| compound | space group | system | functional | result |
|---|---|---|---|---|
| RhCo<sub>3</sub> | #25 | uniaxial strain ∥ [001]: +1.5% | DFT-PBE | cell length a 2.585 Å; unit-cell parameter b 4.106 Å; c 4.495 Å; calculated density 9.734 g cm⁻³; average distance from each atom to its closest neighbor 2.523 Å; distance from cobalt to the closest atom in its first coordination shell 2.513 Å |
| K2MnPI | Ima2 | spins ferromagnetic | DFT-PBE | cell length a 6.696 Å; unit-cell parameter b 7.611 Å; c 13.53 Å; calculated density 2.803 g cm⁻³; average distance from each atom to its closest neighbor 2.917 Å |
| AuNi<sub>4</sub>In<sub>3</sub> | #187 | external pressure of 5 GPa | DFT-PBEsol | cell length a 2.878 Å; c 17.37 Å; calculated density 10.34 g cm⁻³; average distance from each atom to its closest neighbor 2.533 Å; ⟨d⟩ from the Ni site to its 3 NNs 2.369 Å |
| FeNiTi2O6 | R3 | -2% biaxial strain in the (0001) plane | DFT-PBE | cell length a 4.990 Å; c 14.23 Å; calculated density 4.972 g cm⁻³; average distance from each atom to its closest neighbor 1.913 Å; distance from nickel to the closest atom in its first coordination shell 2.048 Å; first-shell Ni bond distance (max.) 2.119 Å |